We ran HSE06 ΔSCF on r2SCAN+rVV10 geometries on a C atom (bonded to 3 F and C; one of 2 alike) of intact adsorbed hexafluoroacetylacetone (enol) on hydroxylated (-111) face of monoclinic-phase HfO2 bearing 2.3 terminal and 2.3 bridging OH groups per square nanometer (coverage 0.76 × 10¹⁴ cm⁻²) (remark: not checked against measurements; at best metastable, as a reacted form is lower; a bond of the surface opens) and found that its ΔBE(C 1s) relative to the C bonded to 3 F and C in gaseous hfacH, average of 2 such atoms is -1.42 eV. We ran r2SCAN ΔSCF on r2SCAN+rVV10 geometries on a C atom (in C2H5S; bonded to 2 H, C and S) of reacted EtSH (split into C3H8S (with CH3 from the slab, with no bond to the surface) and H (on O)) on (101) facet of SiO2 in the α-cristobalite phase capped with 4.9 OCH3 per nm² (coverage 0.61 × 10¹⁴ cm⁻²) (remark: not checked against measurements; other products may be lower) and found that its carbon 1s core-level binding energy shift relative to C with 2 H, C and S neighbours in gaseous EtSH is -1.17 eV, its initial-state part of the C 1s shift (relative to C bonded to 2 H, C and S in gaseous EtSH) is -0.23 eV and its final-state (screening) part of the C 1s shift (relative to C bonded to 2 H, C and S in gaseous EtSH) is -0.94 eV. We ran r2SCAN ΔSCF on r2SCAN+rVV10 geometries on a C atom (bonded to H, 2 C and Mg; C-C 1.42 Å, C-Mg 2.36 Å; one of 5 alike) of intact adsorbed MgCp2 on am-Al2O3 with a surface F concentration of 7.2 at./nm² (coverage 0.90 × 10¹⁴ cm⁻²) (remark: not checked against measurements; one small patch, and a learned potential made the glass; the surface is metastable, as it has a lower form; partly dissociated, with a bond stretched by over 18%; a bond of the surface opens) and found that its C 1s binding energy shift relative to C bonded to H, 2 C and Mg in gas-phase MgCp2 is 0.24 eV, its C 1s initial-state shift with respect to C bound to H, 2 C and Mg in the gas-phase MgCp2 molecule is 0.93 eV and its screening-induced part of the C 1s core-level shift relative to the C bonded to H, 2 C and Mg in free MgCp2 molecules is -0.69 eV.